Calculated properties

PBEsol predicts that Sn substituting for In in InTe (space group Fm-3m) (1 in 16) has a DOS within ~0.4 eV of EF of 0.433 states/eV per atom.
r2SCAN gives the neutral Rh_Pt defect in tetragonal FeRh₂Pt (space group P4/mmm) (32-atom host supercell) a DOS within ~0.4 eV of EF of 0.744 states/eV per atom, a spin polarization around the Fermi energy of 6.40 %, a total magnetization of the cell of 33.83 μ_B and a largest local spin magnetic moment μ_spin of 3.439 μ_B.
vdW-DF3-opt2 predicts that cubic Ca₂PtPd (space group Fm3̄m) has a DOS within ~0.4 eV of EF of 0.271 states/eV per atom.
r2SCAN predicts that the neutral Va_Mo defect (site 2 of 3) in monoclinic V₄Mo₅ (space group C2/m) (36-atom host supercell) has a DOS within ~0.4 eV of EF of 0.761 states/eV per atom.